Computed values

r²SCAN+rVV10//rev-vdW-DF2 predicts that the reaction H2O2* → 2 OH* on Rh(111) precovered with 1.9 (Cp) per nm² (1.57 nm² cell) (remark: the same calculation in rev-vdW-DF2 missed its lab check on clean surfaces' barriers; the slab's lower magnetic state isn't used) has a transition-state energy relative to the adsorbed reactant of 0.07 eV and an activation barrier for the back reaction starting from separately adsorbed products of 3.12 eV.
optB88-vdW//rev-vdW-DF2 predicts that the reaction Ru(cymene)(tmm)* → Ru(cyclo[C(C(CH3)2)CHCHC(CH3)CHCH])(tmm)* + H* on Ru(0001) precovered with 3.8 NH per nm² (1.59 nm² cell, cymene: p-cymene, tmm: trimethylenemethane) (remark: the same calculation in rev-vdW-DF2 missed its lab check on clean surfaces' barriers) has a transition-state energy relative to the adsorbed reactant of 0.46 eV and a change in transition-state energy from the clean surface, with both energies relative to the gas of 0.96 eV.